According to r2SCAN+rVV10, Na₂AgSb (Cmcm, #63) has a gap slope with pressure of -25.8 meV/GPa, a theoretical gap slope with log volume of 0.72 eV, a theoretical least direct gap slope with log volume of 0.31 eV and a hydrostatic bulk modulus of 28.0 GPa.
At the r2SCAN + SOC level, Mg₂Co₅NiB₂ (P4/mbm, #127) shows an orbital moments (spins along c, Ni) of 0.094 μB and an orbital moments (spins along a, Ni) of 0.067 μB.
According to r2SCAN+U, Ca₂CeMoO₆ (P2₁/c, #14) has a hole mass (along b) of 1.5 m_e, a hole mass (along a) of 2.1 m_e and a hole mass (normal to the ab plane) of 16 m_e.
At the r2SCAN+rVV10 level, Ca₅Sb₂As₂ (Cmce, #64) shows a mean Bader charge (Ca) of 1.40 e, a mean Bader charge (Sb) of -1.43 e and a mean Bader charge (As) of -2.06 e.
According to r2SCAN shifted to the HSE06 gap, AgSiF5 (C2/c) has a refractive index at long wavelengths of 1.43, an electronic permittivity of 2.04, a refractive index at 589 nm of 1.43, a birefringence at long wavelengths of 0.008, a birefringence at 589 nm of 0.008 and a Abbe number of 97.
At the r2SCAN meta-GGA level, Ba₇Ca₂ (P-31m, #162) shows a states at the Fermi level of 0.78 per eV per atom.
According to r2SCAN meta-GGA, Mg₂Ir₂B (Immm, #71) has an elastic constant (C11) of 286 GPa, an elastic constant (C12) of 108 GPa, an elastic constant (C13) of 65.8 GPa, an elastic constant (C22) of 332 GPa, an elastic constant (C23) of 89.4 GPa and an elastic constant (C33) of 223 GPa.
According to r2SCAN+rVV10 shifted to the HSE06 gap, C₁₈H₁₄O (P2₁, #4) has an onset of direct absorption at 1 per μm of 3.54 eV, a theoretical onset above band gap of 0.23 eV, an onset of direct absorption at 10 per μm of 3.54 eV, a direct absorption at 589 nm of 0.00 per μm and an efficiency of an ideal solar cell 0.5 μm thick by direct absorption of 1.0 %.
At the r2SCAN+rVV10 level, SrMo₂O₅(SeO₃)₂ (P-1, #2) shows a bulk modulus of 42 GPa.
At the r2SCAN+rVV10 level, BaBi₂US₆ (R-3, #148) shows a magnetisation of 0.074 T.
At the r2SCAN meta-GGA level, CrRh₂Zn (Fm-3m, #225) shows an interband ε2 (0.5 eV) of 45, an interband ε2 (0.75 eV) of 56, an interband ε2 (1 eV) of 54, an interband ε2 (1.25 eV) of 50, an interband ε2 (1.5 eV) of 39 and an interband ε2 (2 eV) of 32.
At the r2SCAN meta-GGA level, Sc₄Pt₂Cu₃ (P-3m1, #164) shows a resistivity times mean free path along worst axis of 20.9 ×10⁻¹⁶ Ω m².